Calculated properties

A neutral missing As atom (site 3 of 3) in gallium aluminum arsenide (Ga6AlAs7) (space group R3, rhombohedral) (42-atom simulation cell) was studied in WC (remark: doubtful), where its calculated widest gap near the Fermi level equals 0.455 eV.
Within r2SCAN, Mn3Cr2Fe3Co3Si5 (space group R3m, rhombohedral) (remark: doubtful) is found to have a density of states within about 0.4 eV of the Fermi level of 0.399 states/eV per atom, a spin polarisation near the Fermi level of 74.54 %, a largest spin moment on one atom of 2.937 μB and an energy of mixing from Mn3Cr5Fe3Si5 and Mn3Fe3Co5Si5 in the R3m structure of 7.859 meV/atom.
Within HSE06, a neutral missing Ta atom in a sheet of Ta2MoS5Se (36-atom supercell, referenced to the pure elements) (remark: doubtful: it includes the strain energy of another functional's geometry) is found to have a formation energy of 6.3 eV.
Within r²SCAN+SOC, a (110) slab of V-Pt compound VPt4 (space group I4/m, tetragonal) (film 13.0 angstroms in thickness) is found to have a work function of 5.1 eV.
Cu substituting for Ag in AgAuS2 (space group P-1) (1 in 9) was studied in HSE06 (remark: doubtful: it includes the strain energy of another functional's geometry), where its substitution energy equals -0.1 eV.
the Sc-Cu-Al compound Sc3CuAl2 (space group P4/mmm, tetragonal) was studied in PET-OMat-S (machine-learned potential), where its elastic constant C44 equals 75.49 GPa, its Poisson's ratio (Hill average) equals 0.263, its longitudinal speed of sound in a polycrystal equals 6.099 km/s, its transverse speed of sound in a polycrystal equals 3.459 km/s and its elastic Debye temperature equals 431.3 K.
A neutral Mg antisite on the Ti site in Mg-Ti-Cu compound MgTiCu4 (space group P4/mmm, tetragonal) (24-atom supercell, referenced to the pure elements) was studied in PBEsol, where its formation energy equals 0.1 eV.
Within r2SCAN, a neutral missing Nb atom (12-fold site) in Nb-V-Ru compound Nb3VRu4 (space group P4/mmm, tetragonal) (32-atom simulation cell) is found to have a density of states within about 0.4 eV of the Fermi level of 0.860 states/eV per atom.
the Ba-Sr-Ga compound Ba2SrGa (space group P4/mmm, tetragonal) was studied in r2SCAN, where its formation energy equals -0.2 eV/atom.
Within r2SCAN, the (11-20) surface of Ti4SiC2As (space group P-6m2) (7.7 Å film) is found to have a calculated band gap of 0.0 eV.
A Sn-for-Si substitution in Sc3SiTe2 (space group C2/m, monoclinic) (1 of 6 replaced) was studied in GAM, where its density of states within about 0.4 eV of the Fermi level equals 0.416 states/eV per atom.
Within PBEsol, the Mn-Fe-Pd-Ni compound Mn2Fe2PdNi5 (space group Pmmm, orthorhombic) is found to have a magnetic moment of 1.4 μB/atom.
Sr2LaMg3Pd6Hg3 (space group F222, orthorhombic) was studied in HSE06 (remark: doubtful: it includes the strain energy of another functional's geometry), where its energy of mixing from SrMgPd2Hg and LaMgPd2Hg in the I-4m2 structure equals 5.970 meV/atom.
Within TM, the (010) surface of CdHg4SeTe4 (space group Imm2) (6.8 Å film) (remark: doubtful: it includes the strain energy of another functional's geometry) is found to have a surface energy of 0.2 J/m2.
A two-dimensional crystal of UNI (space group P4/nmm, tetragonal) (1L) was studied in rVV10, where its cleavage energy equals 0.4 J/m2.
Within PBE0, gallium titanium oxide (Ga4TiO8) (space group P-1, triclinic) is found to have a calculated widest gap near the Fermi level of 4.974 eV and a calculated gap between filled and empty levels of 4.974 eV.